Calculated properties

r2SCAN+rVV10 on rescaled rev-vdW-DF2 geometries run on B penetration into Mo(100), 1.3 B nm⁻², initial state: lowest-energy site ≤ 2.15 Å deep, final state: lowest-energy site 2.15–4.3 Å deep (remark: not checked against measurements; a host atom moved far off its site; metastable, as a structure with a displaced host atom lies lower; not the effective barrier, as the route passes a lower minimum that would trap the atom) finished: energy of the saddle point relative to the starting site (without zero-point energy) = 2.61 eV
RPBE on rescaled rev-vdW-DF2 geometries run on outward migration of oxygen at the aluminum-terminated θ-CuAl₂(001) surface, 7 O adatoms per cell (9.6 per nm²), the least tightly bound one going from its lowest-energy absorbed state 2.15–5 Å deep to the lowest-energy one up to 2.15 Å deep, the rest staying on the surface (remark: not checked against measurements; the layer reconstructs the surface, and other reconstructions may be lower; a whole plane shifted sideways, so it may depend on the slab's size; a lower minimum on the inner side makes the barrier from there higher; not the effective barrier, as the route passes a lower minimum that would trap the atom) finished: energy of the saddle point relative to the starting site (without zero-point energy) = 0.52 eV
r2SCAN+rVV10 on rescaled rev-vdW-DF2 geometries run on outward diffusion of Si at the Al-terminated Al3Ta(110) surface, 1.4 Si atoms/nm², from its most stable site 2.15 to 5 Å deep to that on the surface (remark: not checked against measurements; metastable, as a structure with a displaced host atom lies over 1 eV lower; the saddle leads to a state with a displaced host atom; not the effective barrier, as the route passes a lower minimum that would trap the atom) finished: energy of the saddle point relative to the starting site (without zero-point energy) = 0.57 eV
rev-vdW-DF2 run on outward N diffusion at Ti₅Si₃(0001) (Si/Ti termination), 5 N adatoms per cell (10.4 per nm²), the least tightly bound one going from its lowest-energy absorbed state 2.15–4.3 Å deep to the lowest-energy one up to 2.15 Å deep, the rest staying on the surface (remark: not checked against measurements; metastable, as a structure with one of the layer's atoms under the surface lies lower; not the effective barrier, as the route passes a lower minimum that would trap the atom) finished: energy of the saddle point relative to the starting site (without zero-point energy) = 2.03 eV
RPBE on rescaled rev-vdW-DF2 geometries run on subsurface F migration toward the (111) surface of Pd, least tightly bound of 6 adsorbed F per cell (10.1 per nm²), returning to its most stable surface site from its most stable site up to 2.15 Å below, with the others kept on the surface (remark: not checked against measurements; a host atom moved far off its site; metastable, as a structure with a displaced host atom lies lower; the saddle leads to a state with a displaced host atom; not the effective barrier, as the route passes a lower minimum that would trap the atom) finished: energy of the saddle point relative to the starting site (without zero-point energy) = 0.07 eV
BEEF-vdW on rescaled rev-vdW-DF2 geometries run on subsurface H migration toward the (111) surface of Ir, 6 H adatoms per cell (10.3 per nm²), the least tightly bound one going from its lowest-energy absorbed state 2.15–4.3 Å deep to the lowest-energy one up to 2.15 Å deep, the rest staying on the surface (remark: not checked against measurements; not the effective barrier, as the route passes a lower minimum that would trap the atom) finished: energy of the saddle point relative to the starting site (without zero-point energy) = 0.27 eV
BEEF-vdW on rescaled rev-vdW-DF2 geometries run on inward hopping of S atoms at the stepped (211) facet of Rh, 1.4 S nm⁻², initial state: lowest-energy site ≤ 2.15 Å deep, final state: lowest-energy site 2.15–4.3 Å deep (remark: not checked against measurements; a host atom moved far off its site; the saddle leads to a state with a displaced host atom; not the effective barrier, as the route passes a lower minimum that would trap the atom) finished: energy of the saddle point relative to the starting site (without zero-point energy) = 2.16 eV
BEEF-vdW on rescaled rev-vdW-DF2 geometries run on outward diffusion of B at the N-terminated ε-TaN(101̄1) surface, 1.2 B atoms/nm², from the lowest-energy site at a depth of 2.15–4.3 Å to the lowest-energy site within 2.15 Å below the surface (remark: not checked against measurements; the saddle leads to a state with a displaced host atom; not the effective barrier, as the route passes a lower minimum that would trap the atom) finished: energy of the saddle point relative to the starting site (without zero-point energy) = 1.20 eV
BEEF-vdW on rescaled rev-vdW-DF2 geometries run on inward diffusion of N at the stepped Ru(10-15) surface, the most weakly bound atom of an adsorbed layer of 4.9 N atoms/nm² (5 per cell), with the others left on the surface, from its most stable site up to 2.15 Å deep to that 2.15 to 4.3 Å deep (remark: not checked against measurements; not the effective barrier, as the route passes a lower minimum that would trap the atom) finished: energy of the saddle point relative to the starting site (without zero-point energy) = 2.29 eV
BEEF-vdW on rescaled rev-vdW-DF2 geometries run on inward hopping of O atoms at the NiSi(111) surface with Ni/Si termination, axis convention b < a < c, θ(O) = 1.3 nm⁻², hop from the preferred site 0–2.15 Å deep to the preferred site 2.15–4.3 Å deep (remark: not checked against measurements; a host atom moved far off its site; metastable, as a structure with a displaced host atom lies over 1 eV lower; the saddle leads to a state with a displaced host atom; not the effective barrier, as the route passes a lower minimum that would trap the atom) finished: energy of the saddle point relative to the starting site (without zero-point energy) = 0.34 eV
BEEF-vdW on rescaled rev-vdW-DF2 geometries run on O out-diffusion at Si-terminated NbSi₂(101̄2), 1.0 O atoms/nm², from the lowest-energy site at a depth of 2.15–4.3 Å to the lowest-energy site within 2.15 Å below the surface (remark: not checked against measurements; a lower route may have been missed; not the effective barrier, as the route passes a lower minimum that would trap the atom) finished: energy of the saddle point relative to the starting site (without zero-point energy) = 0.66 eV